Be2Cu6Si3 in Ibam, orthorhombic, (011) surface / DFT-r2SCAN / surface energy 0.67 J m-2
Ge3Sn2Te5 in R3m, rhombohedral, (11-20) surface / r2SCAN+rVV10 / surface energy 0.44 J m-2
LiPtSc in Cmcm, orthorhombic, (110) surface / r2SCAN+rVV10 / surface energy 1.26 J m-2
PoSn5Te4 in I4mm, tetragonal, (001) surface / r2SCAN+rVV10 / surface energy 0.34 J m-2
NO3TaTi in P212121, orthorhombic, (211) surface / DFT-r2SCAN / surface energy 1.30 J m-2
Ti6Si2B in P-62m, (11-21) surface / DFT-r2SCAN / surface energy 2.35 J m-2
AuTiTl in F-43m, cubic, (110) surface / DFT-r2SCAN (remark: may be polar) / surface energy 1.11 J m-2
AlHf6N4 in P63/mmc, (0001) surface / DFT-r2SCAN / surface energy 2.32 J m-2
CN4Si2 in Aea2, orthorhombic, (111) surface / r2SCAN+rVV10 (remark: may be polar) / surface energy 1.82 J m-2
AlBe2F7 in R-3, rhombohedral, (0001) surface / DFT-r2SCAN / surface energy 0.75 J m-2
SeSn2Te in Pmc21, orthorhombic, (112) surface / r2SCAN+rVV10 / surface energy 0.39 J m-2
C4Ta3Ti in Pm-3m, cubic, (100) surface / DFT-r2SCAN / surface energy 1.69 J m-2
MoS2Se2W in P-6m2, hexagonal, (10-13) surface / r2SCAN+rVV10 (remark: may be polar) / surface energy 1.22 J m-2
Hf3P4 in I-43d, (411) surface / DFT-r2SCAN / surface energy 1.15 J m-2
Au5Tb3Zn6 in Immm, orthorhombic, (123) surface / DFT-r2SCAN / surface energy 1.11 J m-2
Hg2Nb3O10Sr2 in I4/mmm, tetragonal, (001) surface / r2SCAN+rVV10 / surface energy 0.36 J m-2
germanium monotelluride in Cmc21, orthorhombic, (041) surface / r2SCAN+D4 / surface energy 0.21 J m-2
MoRuB4 in Pmmn, (012) surface / DFT-r2SCAN / surface energy 2.99 J m-2
Ba2BiNbO6 in R-3, rhombohedral, (10-14) surface / DFT-r2SCAN / surface energy 0.64 J m-2
B8F12O8Si in P1, triclinic, (001) surface / DFT-r2SCAN / surface energy 0.01 J m-2
CoZn3 in P63/mmc, hexagonal, (10-10) surface / DFT-r2SCAN / surface energy 1.09 J m-2
AsB2O6Rb in Pna21, orthorhombic, (120) surface / DFT-r2SCAN (remark: perhaps lowered by a distortion) / surface energy 0.47 J m-2
AgAl2In4Li5Te12 in C2, monoclinic, (051) surface / DFT-r2SCAN / surface energy 0.37 J m-2
Ag2Ti4O9 in P-3c1, (0001) surface / DFT-r2SCAN (remark: may be polar) / surface energy 1.75 J m-2
Bi3In4 in P21/m, monoclinic, (10-2) surface / r2SCAN+rVV10 / surface energy 0.52 J m-2
CsCl-type AgLi in Pm-3m, cubic, (110) surface / DFT-r2SCAN / surface energy 0.70 J m-2
Mg4O5V in P63/mmc, hexagonal, (0001) surface / r2SCAN+U / surface energy 2.40 J m-2
Ni4Pt in I4/m, tetragonal, (121) surface / DFT-r2SCAN / surface energy 1.94 J m-2
Br7Ge2Rb3 in P21/c, monoclinic, (010) surface / r2SCAN+rVV10 / surface energy 0.20 J m-2
AgBaCu in P-6m2, hexagonal, (11-22) surface / DFT-r2SCAN / surface energy 0.60 J m-2
Cd4P3Sb in P21, monoclinic, (100) surface / r2SCAN+rVV10 / surface energy 0.65 J m-2
AuCu2Se4V in P-3m1, trigonal, (10-10) surface / DFT-r2SCAN / surface energy 0.30 J m-2